Calculated properties

An ordered monolayer of the amine C6H7N (R-NH2 → RNH2*, R = phenyl) on bare tetragonal SrTiO3(001), TiO2-ended (4.95 molecules per nm², 3 per cell) was studied in rev-vdW-DF2 (remark: not checked against measurements; not every molecule is bonded to the surface), where its reaction energy per molecule (from the uncoated surface and the gas, negative if favourable) equals -1.13 eV and its reaction energy per area (from the uncoated surface and the gas, negative if favourable) equals -5.6 eV/nm².
An O atom (in Cl2MoO; bonded to Mo, and to Rh of the surface) of reacted MoOCl4 (split into Cl2MoO (on Rh) and 2 × Cl (on Rh)) on bare Rh(111) (coverage 1.01 per nm²) was studied in PBEsol ΔSCF on r²SCAN+rVV10 geometries (remark: its lab check passed, but had no case like this; other products may be lower), where its core-level O 1s binding energy (from the Fermi level, calibrated to one measured line) equals 530.45 eV.
The reaction O-Al(iBu)2* + H2O → O-Al(iBu)(OH)* + isobutane (co-reactant's ligand exchange; following O-H* + Al(iBu)3 → O-Al(iBu)2* + isobutane; the grafted Al is bonded to one O and one OH of the surface) on α-cristobalite SiO2(101) with 4.9 single silanols per nm² (1.63 nm² cell) was studied in r²SCAN+rVV10 (remark: includes a rearrangement of the surface), where its zero-point correction to the adsorption energy before reaction equals 0.10 eV.
A defect pair of a substitutional Zr impurity at the Hf site and a substitutional F impurity at the O site in monoclinic hafnia (charge 0, spin 1/2, on the O site with 3 Hf at a mean 2.08 Å, about C1 symmetry, nucleus: Hf with 7 O at 2.03 to 2.25 Å, 3.37 Å from the atom with the most spin) was studied in PBEsol on HSE06 geometries (remark: hardly checked against measurements for such a metal; the isotropic part lacks core polarization), where its isotropic ¹⁷⁷Hf hyperfine coupling a equals -3.73 MHz and its axial ¹⁷⁷Hf hyperfine coupling b (A∥ = a + 2b) equals 1.01 MHz.